Simulation summary

Q: What does rev-vdW-DF2 give for a single zirconium atom substituted into the molybdenum lattice 1.4 Å beneath the (100) face?
A: The Zr height above the topmost atoms of the clean surface is -1.29 Å, the Zr off-centering distance is 0.15 Å, the Zr–Mo NN distance is 2.74 Å, the net Bader charge of Zr is 1.01 e and the maximum host-atom displacement is 0.42 Å.